Simulation summary

Measurements on Al2O3 (corundum, R-3c) find a thermal conductivity of 0.3 W/(cm K) (in the basal plane, 298 K). Measurements on Al2O3 (sapphire, R-3c) find a thermal conductivity of 35 W/(m K) (300 K) and a thermal conductivity of 0.42 W/(cm K) (single crystal, along c). alumina (Al2O3) [#194] was studied in PET-OMat-S (machine-learned potential), where its Tr(κL)/3 at 300 K equals 12.84 W/mK, its phonon thermal conductivity κph in the plane normal to c at 300 K equals 12.73 W/mK, its c-axis phonon thermal conductivity κph at T = 300 K equals 13.06 W/mK and its Tr(κL)/3 at 300 K with zero isotopic mass variance equals 12.85 W/mK.
BaAgP [#109] was studied in PET-OMat-S (machine-learned potential), where its Tr(κL)/3 at 300 K equals 1.841 W/mK, its phonon thermal conductivity κph in the plane normal to c at 300 K equals 1.997 W/mK, its c-axis phonon thermal conductivity κph at T = 300 K equals 1.530 W/mK and its Tr(κL)/3 at 300 K with zero isotopic mass variance equals 1.847 W/mK.